Computed values

CuNiSnS4 (Imma)
functional: DFT-r2SCAN
intraband plasma frequency: 1.61 eV
square root of the mean-square Fermi velocity: 2.48 ×10⁵ m/s
product of resistivity and mean free path: 51.3 ×10⁻¹⁶ Ω m²
ωp,min: 1.46 eV
largest principal plasma frequency: 1.80 eV
ρ0λ along the best axis: 39.5 ×10⁻¹⁶ Ω m²

CdCrPuO6 (#163)
functional: DFT-r2SCAN
effective density of states at the valence band edge at 300 K: 1.2e+20 per cm³
energy separation to the next valence band of the same spin: 0.00 eV
magnitude of the VBM offset between spin channels: 1.29 eV

ScCu5Al7 (Imm2)
functional: DFT-r2SCAN
stiffness coefficient c11: 224 GPa
stiffness coefficient c12: 74.0 GPa
stiffness coefficient c13: 57.4 GPa
stiffness coefficient c22: 235 GPa
stiffness coefficient c23: 64.3 GPa
stiffness coefficient c33: 259 GPa

La6In5Al (#71)
functional: DFT-r2SCAN
imaginary part of the interband dielectric function at 3 eV: 9.7
imaginary part of the interband dielectric function at 5 eV: 5.1

LaIr2GaSi (P4/nmm)
functional: DFT-r2SCAN
absolute value of eQV_zz/h at the gallium nucleus: 14.7 MHz
highest-frequency Ga NQR line: 7.33 MHz
principal component of the electric field gradient at the silicon site: -1.84 ×10²¹ V/m²
ηQ(Si): 0.00

La2NiS (#63)
functional: DFT-r2SCAN
bulk modulus: 58 GPa

(NH4)2S5 (#14)
functional: r²SCAN+SOC
r²SCAN bandgap including SOC: 2.36 eV

Sc2HfZr5 (#107)
functional: DFT-r2SCAN
crystallographic density Dx: 6.40 g/cm^3

KCuF5 (#71)
functional: DFT-r2SCAN
conduction-band density-of-states effective mass: 4.8 m₀
300 K effective density of conduction-band states NC: 2.6e+20 per cm³
splitting between the lowest CB and the next like-spin CB: 0.49 eV
effective hole mass: 0.61 m₀
valence band DOS mass: 3.9 m₀
effective density of states at the valence band edge at 300 K: 1.9e+20 per cm³

Au6GaAl2 (C2/c)
functional: DFT-r2SCAN
shortest Au–Al bond length: 2.62 Å
shortest Au–Ga bond length: 2.63 Å

Cd2OS (Pnma)
functional: DFT-r2SCAN
average Bader volume of Cd: 17.7 Å3
average Bader volume of O: 14.8 Å3
average Bader volume of S: 25.4 Å3

ScCr3O9 (#9)
functional: DFT-HSE06
max abs(m) in Cr atomic spheres: 0.78 Bohr magnetons